Computed values

Q: What does DFT (PBEsol) give for CoCuAl3 intermetallic (P3m1, no. 156)?
A: The elastic constant C33 is 287.1 GPa and the elastic constant C44 is 83.75 GPa.

Task: estimate the DFT (PBE) result for CoCuAl (I4mm).
Answer: elastic constant C33 183.3 GPa, elastic constant C44 117.8 GPa, Poisson's ratio (Hill average) 0.297, longitudinal speed of sound in a polycrystal 6.049 km/s, transverse speed of sound in a polycrystal 3.249 km/s and elastic Debye temperature 472.0 K

Q: What does DFT (PBEsol) give for SnSi2Ge3 (P3m1, no. 156)?
A: The elastic constant C33 is 145.9 GPa, the elastic constant C44 is 39.83 GPa, the Poisson's ratio (Hill average) is 0.239, the Vickers hardness (empirical estimate) is 6.539 GPa, the longitudinal speed of sound in a polycrystal is 5.244 km/s and the transverse speed of sound in a polycrystal is 3.070 km/s.

Q: What does DFT (PBEsol) give for Ge4Te3Se (R3m, no. 160)?
A: The elastic constant C33 is 49.93 GPa, the elastic constant C44 is 38.16 GPa, the highest zone-centre vibration of the computed cell is 155.2 cm⁻¹, the Poisson's ratio (Hill average) is 0.220, the longitudinal speed of sound in a polycrystal is 3.696 km/s and the transverse speed of sound in a polycrystal is 2.213 km/s.